DFT results

## β-N$_4$Si$_3$ (No. 176), antisite Si on the N sublattice, charge 0, spin 1/2, on the N site with 3 Si at a mean 1.73 Å, about C3h symmetry, nucleus: Si with 3 N at 1.72 to 1.73 Å and 1 Si at 2.12 Å, 2.12 Å from the atom with the most spin, mean of 3 alike
DFT-HSE06 results
remark: this charge is never the stable one
net spin on the atom (in its Voronoi cell): 0.027 electrons
net s spin on the atom (in its PAW sphere): -0.004 electrons
net p spin on the atom (in its PAW sphere): -0.005 electrons
net d spin on the atom (in its PAW sphere): 0.009 electrons

## diamond cubic Si (Fd-3m), C on Si's site next to Sb on Si's site, charge 0, spin 1/2, about C3v symmetry, nucleus: Si with 4 Si at 2.34 to 2.36 Å, 6.38 Å from the atom with the most spin, mean of 3 alike
DD-PBE0 on HSE06 geometries results
net spin on the atom (in its Voronoi cell): 0.017 electrons

## alpha-quartz O$_2$Si (No. 154), interstitial Au, charge +2, spin 1/2, about C2 symmetry, nucleus: Au with 2 O at 2.04 Å, part of the defect and with the most spin
PBEsol on HSE06 geometries results
net spin on the atom (in its Voronoi cell): 0.496 electrons

## HfO2 (Pca21), vacancy of O, charge +1, spin 1/2, on the O site with 3 Hf at a mean 2.10 Å, about C1 symmetry, nucleus: Hf with 6 O at 2.03 to 2.18 Å, 3.9 Å from the atom with the most spin
r2SCAN on HSE06 geometries results
remark: the electron may be partly the host's own
net spin on the atom (in its Voronoi cell): 0.183 electrons

## 4H-CSi (No. 186), interstitial Fe, 4H polytype, charge 0, spin 1, about C3v symmetry, nucleus: Fe with 4 C at 1.83 to 2.05 Å and 6 Si at 2.21 to 2.33 Å, part of the defect and with the most spin
DD-PBE0 on HSE06 geometries results
net spin on the atom (in its Voronoi cell): 1.555 electrons